Calculated properties

At the r2SCAN meta-GGA level, the (201) surface of Ca2Au2Pb [P4/mbm] shows a surface energy of 0.65 J/m².

At the r2SCAN+rVV10 level, cubic Nb(100)/tetragonal HfGeO4(001) (remark: this method failed a lab check: work of separation) shows a work of separation of 2.07 J/m².

At the r2SCAN+rVV10 with HSE06 band edges level, cubic Au(111)/orthorhombic BaCO3(100) (remark: this method failed a lab check: a barrier's change between two metals on one substrate) shows an electron barrier of 3.97 eV and a hole barrier of 2.29 eV.

At the r2SCAN+rVV10 level, cubic VTc(111)/tetragonal TaO2(110) shows a work of separation of 3.09 J/m², a shortest distance across of 1.97 Å and a contact potential of 0.592 eV.

At the r2SCAN+rVV10 with HSE06 band edges level, R-3m KPrO2(10-14) on P-31m SrSb2O6(10-12) (remark: 4f levels left out) shows a valence offset (film less substrate) of 1.47 eV and a conduction offset (film less substrate) of 1.63 eV.

At the r2SCAN+rVV10 with HSE06 band edges level, cubic BN(100) on tetragonal Cu2CdGeSe4(001) shows a valence offset (film less substrate) of -0.986 eV and a conduction offset (film less substrate) of 3.98 eV.

At the r2SCAN+rVV10 with HSE06 band edges level, P-3m1 HfS2(0001) on P42/nmc ZrO2(101) shows a valence offset (film less substrate) of 0.821 eV and a conduction offset (film less substrate) of -3.03 eV.

At the r2SCAN+rVV10 with HSE06 band edges level, Pnma Ni2Si(001) on R-3m YOF(0001), fit 2 (remark: this method failed a lab check: a barrier's change between two metals on one substrate) shows an electron barrier of 2.92 eV and a hole barrier of 3.74 eV.

According to r2SCAN+rVV10 with HSE06 band edges, tetragonal ZrSiO4(100) on trigonal CaZn2P2(0001) has a valence offset (film less substrate) of -4.55 eV and a conduction offset (film less substrate) of 0.440 eV.

At the r2SCAN+rVV10 with HSE06 band edges level, orthorhombic BaTiO3(010) on cubic InP(110) shows a valence offset (film less substrate) of -3.12 eV and a conduction offset (film less substrate) of -0.989 eV.

At the r2SCAN+rVV10 with HSE06 band edges level, tetragonal ZrO2(100) on cubic Si(100) shows a valence offset (film less substrate) of -3.96 eV and a conduction offset (film less substrate) of 0.615 eV. Measurements on the interface of Si with ZrO2 find a valence band offset of 3.1 eV (Si's edge is the higher, photoemission) and a conduction band offset of 1.76 eV (in size, XPS).

At the r2SCAN+rVV10 with HSE06 band edges level, rhombohedral CuGaO2(01-12) on tetragonal InGaAs2(001) [zincblende (100)] shows a valence offset (film less substrate) of -1.48 eV and a conduction offset (film less substrate) of 0.403 eV.

At the r2SCAN+rVV10 level, Pnma NdScO3(100) on I-42d CuGaSe2(110) shows a work of separation of 1.14 J/m², a shortest distance across of 1.89 Å and an interface dipole of -1.27 eV.

At the r2SCAN+rVV10 level, cubic RbBr(100)/tetragonal BaS3(001) shows a work of separation of 0.169 J/m², a shortest distance across of 3.40 Å and an interface dipole of -0.291 eV.

At the r2SCAN+rVV10 with HSE06 band edges level, the HfSe2 monolayer/Td-WTe2 interface (remark: this method failed a lab check: a barrier's change between two contacts, against spectra) shows an electron barrier of 0.224 eV and a hole barrier of 0.913 eV.

At the r2SCAN+rVV10 with HSE06 band edges level, rhombohedral Sr2NI(0001) on hexagonal MoTe2(0001) shows a valence offset (film less substrate) of -0.925 eV and a conduction offset (film less substrate) of 0.666 eV.

According to r2SCAN+rVV10, NiAl(110) on a N-terminated TaN(11−21) (ε-TaN structure) substrate has a work of separation of 2.72 J/m², a work of adhesion (at most twice the metal's surface energy) of 2.72 J/m², a contact angle of 68.8 degrees and a spacing of 1.44 Å.

At the r2SCAN+rVV10 level, hexagonal Re(10-11)/cubic Sc2O3(110) (remark: this method failed a lab check: work of separation) shows a work of separation of 2.04 J/m².

At the r2SCAN+rVV10 level, tetragonal Ir3Si(101)/W(110) [Im-3m] shows a work of separation of 5.96 J/m², a shortest distance across of 2.46 Å and a contact potential of 0.206 eV.

According to r2SCAN+rVV10, cubic Ag2MoO4(110)/cubic SrTiO3(110) has a work of separation of 1.32 J/m², a shortest distance across of 2.08 Å and an interface dipole of 0.0878 eV.

According to r2SCAN+rVV10, orthorhombic Cr3C(010)/hexagonal Ti5Si3(10-10) has a work of separation of 5.12 J/m², a shortest distance across of 2.27 Å and a contact potential of 0.738 eV.

According to HSE06 + SOC, a Ga0.8125Al0.1875N/Ga0.6875Al0.3125N heterostructure, pseudomorphic on GaN(0001) (remark: this method failed a lab check: barrier for holes) has a hole barrier from the first layer into the second of 0.0820 eV.

At the r2SCAN+rVV10 level, orthorhombic Sb2S3(100)/cubic BaF2(110), lattice match 2 shows a work of separation of 0.259 J/m², a shortest distance across of 2.21 Å and an interface dipole of 1.17 eV.

At the r2SCAN+rVV10 with HSE06 band edges level, Pm-3m ScRh3(110) on R-3m NaYS2(10-14), fit 2 (remark: this method failed a lab check: a barrier's change between two metals on one substrate) shows an electron barrier of 1.00 eV and a hole barrier of 2.18 eV.